{"formula": "Cd₂Hg₂ZnSe₅", "sg": "I4̄m2, No. 119", "case": "[001] axis strained uniaxially by -2%", "xc": "r2SCAN", "strain energy per atom [meV atom⁻¹]": 0.955, "σ_uniaxial (tensile > 0) [GPa]": -0.498}
{"formula": "monoclinic ZrO2", "sg": "P21/c", "case": "-3% uniaxial strain along [001]", "xc": "MACE-MPA-0+D3(BJ) (machine-learned potential)", "strain energy per atom [meV atom⁻¹]": 5.319, "σ_uniaxial (tensile > 0) [GPa]": -4.608}
{"formula": "LiLa₂RuO₆", "sg": "P2₁/c, No. 14", "case": "+1.2% biaxial strain parallel to (001)", "xc": "SevenNet-l3i5 (machine-learned potential)", "strain energy per atom [meV atom⁻¹]": 1.619, "average in-plane stress (tensile positive) [GPa]": 1.690}
{"formula": "NbAu₆Ag", "sg": "C2/m, No. 12", "case": "[001] axis strained uniaxially by -2.4%", "xc": "PET-MAD-S 1.6 (machine-learned potential)", "strain energy per atom [meV atom⁻¹]": 1.503, "σ_uniaxial (tensile > 0) [GPa]": -1.048}
{"formula": "Mg₆SnO₈", "sg": "Fm3̄m, No. 225", "case": "(001) biaxial strain, ε∥ = +1.5%, ε⊥ = 0", "xc": "PBEsol", "strain energy per atom [meV atom⁻¹]": 3.949, "average in-plane stress (tensile positive) [GPa]": 4.305}
{"formula": "Ag2HgSnSTe3", "sg": "Cm", "case": "+0.8% biaxial strain in the (010) plane", "xc": "OFR2", "strain energy per atom [meV atom⁻¹]": 0.647, "average in-plane stress (tensile positive) [GPa]": 0.491}
{"formula": "In₉GaPb₂", "sg": "P4/mmm, No. 123", "case": "+0.5% biaxial strain parallel to (010)", "xc": "r2SCAN", "remark": "doubtful: the k-mesh, or the interpolation on it, may be too coarse", "strain energy per atom [meV atom⁻¹]": 0.275, "average in-plane stress (tensile positive) [GPa]": 0.304}
{"formula": "Zn₂HgTe₃", "sg": "P1, No. 1", "case": "[001] axis strained uniaxially by -1.2%", "xc": "r2SCAN", "strain energy per atom [meV atom⁻¹]": 0.764, "σ_uniaxial (tensile > 0) [GPa]": -0.731}
{"formula": "silver disilicate", "sg": "P2/c, No. 13", "case": "[010] axis strained uniaxially by +3%", "xc": "PET-MAD-S 1.6 (machine-learned potential)", "strain energy per atom [meV atom⁻¹]": 1.846, "σ_uniaxial (tensile > 0) [GPa]": 1.448}
{"formula": "MnPt₇", "sg": "I4/mmm, No. 139", "case": "under uniaxial strain of +1.5% in the [110] direction, other dimensions fixed", "xc": "PET-OMat-S (machine-learned potential)", "strain energy per atom [meV atom⁻¹]": 3.289, "σ_uniaxial (tensile > 0) [GPa]": 4.451}
{"formula": "Fe₄STe₃", "sg": "P4mm, No. 99", "case": "(001) biaxial strain, ε∥ = +4.5%, ε⊥ = 0", "xc": "rev-vdW-DF2", "strain energy per atom [meV atom⁻¹]": 34.88, "average in-plane stress (tensile positive) [GPa]": 5.703}
{"formula": "Pt₅Ni₄Co", "sg": "P4/mmm, No. 123", "case": "shear strain of +3.6% between the [110] and [001] directions", "xc": "PET-OMat-S (machine-learned potential)", "strain energy per atom [meV atom⁻¹]": 6.014, "shear stress σs [GPa]": 4.024}
{"formula": "Ca₃PdGa₃Ge₂", "sg": "P6̄2m, No. 189", "case": "+1% biaxial strain parallel to (0001)", "xc": "PET-OMAD-S (machine-learned potential)", "strain energy per atom [meV atom⁻¹]": 1.430, "average in-plane stress (tensile positive) [GPa]": 1.119}
{"formula": "NaCaLuH₆", "sg": "P6̄, No. 174", "case": "+0.8% biaxial strain parallel to (112̄0)", "xc": "PET-OMat-S+D3(BJ) (machine-learned potential)", "strain energy per atom [meV atom⁻¹]": 0.464, "average in-plane stress (tensile positive) [GPa]": 0.925}
{"formula": "SnSiO₄", "sg": "P312, No. 149", "case": "+3% biaxial strain parallel to (0001)", "xc": "r2SCAN", "strain energy per atom [meV atom⁻¹]": 15.86, "average in-plane stress (tensile positive) [GPa]": 4.423}
{"formula": "SrBi₂O₄", "sg": "C2/m, No. 12", "case": "(100) biaxial strain, ε∥ = -3%, ε⊥ = 0", "xc": "rev-vdW-DF2", "strain energy per atom [meV atom⁻¹]": 11.13, "average in-plane stress (tensile positive) [GPa]": -3.143}
{"formula": "HfRhP", "sg": "Pnma, No. 62", "case": "-1.5% biaxial strain parallel to (001)", "xc": "SevenNet-0 (machine-learned potential)", "strain energy per atom [meV atom⁻¹]": 2.824, "average in-plane stress (tensile positive) [GPa]": -1.975}
{"formula": "chalcopyrite copper thiogallate", "case": "-1.2% biaxial strain parallel to (110)", "xc": "LDA", "strain energy per atom [meV atom⁻¹]": 2.761, "average in-plane stress (tensile positive) [GPa]": -2.052}
{"formula": "MgHgS2", "sg": "Cm", "case": "+2% biaxial strain in the (001) plane", "xc": "LDA", "strain energy per atom [meV atom⁻¹]": 3.345, "average in-plane stress (tensile positive) [GPa]": 1.145}
{"formula": "In7GaP5Sb3", "sg": "R3m", "case": "-0.75% biaxial strain in the (0001) plane", "xc": "PBEsol", "strain energy per atom [meV atom⁻¹]": 1.158, "average in-plane stress (tensile positive) [GPa]": -0.892}
{"formula": "Fe3Sn2", "sg": "R-3m", "case": "-3% biaxial strain in the (0001) plane", "xc": "MACE-MPA-0 (machine-learned potential)", "strain energy per atom [meV atom⁻¹]": 22.15, "average in-plane stress (tensile positive) [GPa]": -8.276}
{"formula": "PdInF₆", "sg": "P1̄, No. 2", "case": "[100] axis strained uniaxially by -1.2%", "xc": "PBEsol", "strain energy per atom [meV atom⁻¹]": 0.469, "σ_uniaxial (tensile > 0) [GPa]": -0.241}
{"formula": "In₂Ga₃As₃Sb₂", "sg": "R3m, No. 160", "case": "[0001] axis strained uniaxially by +0.75%", "xc": "PET-OMat-S+D3(BJ) (machine-learned potential)", "strain energy per atom [meV atom⁻¹]": 0.456, "σ_uniaxial (tensile > 0) [GPa]": 0.687}
{"formula": "dinitrogen oxide", "sg": "Pnma, No. 62", "case": "shear strain of +3.38% between the [001] and [100] directions", "xc": "rev-vdW-DF2", "strain energy per atom [meV atom⁻¹]": 0.224, "shear stress σs [GPa]": 0.133}
{"formula": "rhombohedral dibismuth triselenide", "sg": "R3̄m, No. 166", "case": "[112̄0] axis strained uniaxially by -0.5%", "xc": "r2SCAN+D3(BJ)", "strain energy per atom [meV atom⁻¹]": 0.153, "σ_uniaxial (tensile > 0) [GPa]": -0.324}
{"formula": "Zr₂TiV₆Mn₃", "sg": "Immm, No. 71", "case": "[001] axis strained uniaxially by -1%", "xc": "MACE-MPA-0 (machine-learned potential)", "strain energy per atom [meV atom⁻¹]": 0.867, "σ_uniaxial (tensile > 0) [GPa]": -1.969}
{"formula": "Ga4AlBAs6", "sg": "P3m1", "case": "+2% biaxial strain in the (11-20) plane, other dimensions held", "xc": "PBEsol", "strain energy per atom [meV atom⁻¹]": 9.411, "average in-plane stress (tensile positive) [GPa]": 3.411}
{"formula": "RhPdO2", "sg": "R-3m", "case": "-2.4% uniaxial strain along [0001], other dimensions held", "xc": "MACE-MPA-0 (machine-learned potential)", "strain energy per atom [meV atom⁻¹]": 6.984, "σ_uniaxial (tensile > 0) [GPa]": -7.670}
{"formula": "In3GaAsSb3", "sg": "R3m", "case": "+1.6% biaxial strain in the (10-10) plane", "xc": "r2SCAN", "strain energy per atom [meV atom⁻¹]": 4.437, "average in-plane stress (tensile positive) [GPa]": 1.436}
{"formula": "C₉H₉NO₂", "sg": "P1̄, No. 2", "case": "(001) biaxial strain, ε∥ = +2.4%, ε⊥ = 0", "xc": "r2SCAN+D3(BJ)", "strain energy per atom [meV atom⁻¹]": 0.923, "average in-plane stress (tensile positive) [GPa]": 0.640}
{"formula": "L12 TiCo3", "sg": "Pm-3m", "case": "-1.5% biaxial strain in the (110) plane", "xc": "MEAM (force field)", "strain energy per atom [meV atom⁻¹]": 5.911, "average in-plane stress (tensile positive) [GPa]": -5.467}
{"formula": "TlVF₈", "sg": "Amm2, No. 38", "case": "[001] axis strained uniaxially by +1%", "xc": "r2SCAN", "strain energy per atom [meV atom⁻¹]": 0.062, "σ_uniaxial (tensile > 0) [GPa]": 0.259}